Calculated properties

1. orthorhombic TiCu₂BaS₄ [Pbcm, orthorhombic]: hybrid DFT (HSE06) theoretical VBM–CBM gap 2.41 eV
2. tetragonal Cd₄MgO₅ [I4/m, tetragonal]: DFT (r2SCAN) theoretical VBM–CBM gap 0.52 eV
3. orthorhombic Be₂TeSe [Pna2₁, orthorhombic]: DD-r²SCANH with spin-orbit coupling theoretical VBM–CBM gap 3.65 eV
4. triclinic Ag₃₂TlLi₇F₄₀ [P1, triclinic]: hybrid DFT (HSE06) theoretical VBM–CBM gap 1.63 eV
5. orthorhombic IrSiTe [Fdd2, orthorhombic]: DD-r²SCANH with spin-orbit coupling theoretical VBM–CBM gap 1.07 eV
6. trigonal ThB₂O₅ [P321, trigonal]: PBE0 theoretical VBM–CBM gap 7.23 eV
7. chalcopyrite SnBeP₂: hybrid DFT (HSE06) theoretical VBM–CBM gap 1.65 eV
8. Zn2Ge3O8 [P4332]: hybrid DFT (HSE06) theoretical VBM–CBM gap 4.60 eV